DFT results

RPBE//rev-vdW-DF2 predicts that Ti(CH3NCH2)(N(CH3)2)2Cp adsorbed on Al-terminated γ-TiAl(110) (remark: the same calculation in rev-vdW-DF2 missed its lab check) has an energy of formation from Ti(s), CH4(g), NH3(g) and H2(g) of 13.10 eV.
rev-vdW-DF2//r²SCAN+rVV10 gives the reaction [C4H10O3Si]H* + MoCl5 → [C4H10O3Si]MoCl4* + HCl at a full inhibitor layer of butyltrihydroxysilane (bound by Si(nBu)(OH)3 → SiC4H11O3* + ½ H2; 5.4 per nm²) on bare W(110) (1.48 nm² cell) (remark: not checked against measurements; from a constrained structure, not a true saddle) an apparent activation energy relative to the separated reactants of 0.99 eV.
PBEsol + defect scattering theory predicts that titanium substituting for iridium in AlIr (Pm-3m) (remark: not checked against measurements; may not be converged with the cell's size; spin-orbit coupling would change it; the functionals differ widely) has a Δρ0/c in the dilute limit of 16.6 μΩ cm per at.%.
B2GP-PLYP-D3(BJ)//ωB97X-D3(BJ) predicts that the gas-phase dissociative ionization e⁻ + WOCl4(SMe2) → WOCl3(SMe2) + Cl⁺ + 2 e⁻ (remark: not checked against measurements) has a thermochemical threshold at 0 K of 15.41 eV.